Calculated properties

CH3-functionalized a-SiO2 with 4.1 Si-CH3 sites per nm², C atom (in a molecule with no bond to the surface; bonded to 3 F and C) of intact adsorbed CF3COOH, coverage 0.69 per nm² by r²SCAN ΔSCF on r²SCAN+rVV10 geometries (remark: its lab check passed, but had no case like this; one small patch, and a learned potential made the glass) → core-level C 1s binding energy (from the vacuum level of the adsorbate-free surface, calibrated to one measured line) 297.81 eV
Ru(0001) with a quarter monolayer of atomic oxygen adsorbed at hcp hollows in a (2×2) arrangement, C atom (in C9H9O3Ru; bonded to O and Ru) of the adsorbed product of the step Ru(dmbd)(CO)3 → C9H9O3Ru* + H* (Ru(dmbd)(CO)3 dissociates at a C-H bond of one of the diene's methyls; dmbd = 2,3-dimethylbutadiene), coverage 0.99 per nm² by PBEsol ΔSCF on r²SCAN+rVV10 geometries (remark: its lab check passed, but had no case like this; the product may have lower forms) → core-level C 1s binding energy (from the Fermi level, calibrated to one measured line) 286.75 eV